DFT results

Q: What does PBEsol give for AlAsC2Ta4 [P-6m2]?
A: The ΔH_f is -0.6 eV atom⁻¹.

Task: estimate the LDA result for famatinite-type As4GaIn3 [I-42m].
Answer: ΔH_f -0.2 eV atom⁻¹

Task: estimate the WC result for NaSbZn [F-43m].
Answer: ΔH_f -0.1 eV atom⁻¹

Task: estimate the r2SCAN+rVV10 result for BaBiNiO6 [P312].
Answer: ΔH_f -1.3 eV atom⁻¹

Task: estimate the LDA result for HfVWSi6 [Fmm2].
Answer: ΔH_f -0.4 eV atom⁻¹

Q: What does HSE06 give for MgS2Se2Zn3 [R-3m]?
A: The ΔH_f is -0.8 eV atom⁻¹.

Q: What does r2SCAN give for As2In5PSb2 [C2/m]?
A: The ΔH_f is -0.1 eV atom⁻¹.

Q: What does r2SCAN give for AuMg3Pt2 [P4/mmm]?
A: The ΔH_f is -0.8 eV atom⁻¹.

Q: What does HSE06 give for CrRu3 [Pm-3m] (remark: doubtful: it includes the strain energy of another functional's geometry)?
A: The ΔH_f is 0.4 eV atom⁻¹.

Task: estimate the PBEsol+D3(BJ) result for Ba2ZnNAs [P21/m] (remark: doubtful: it includes the strain energy of another functional's geometry).
Answer: ΔH_f -0.8 eV atom⁻¹

Q: What does PBEsol give for ReS3TeV [P3m1] (remark: doubtful: it includes the strain energy of another functional's geometry)?
A: The ΔH_f is -0.6 eV atom⁻¹.

Q: What does PBEsol give for BaZn2GaSn [I4mm]?
A: The ΔH_f is -0.4 eV atom⁻¹.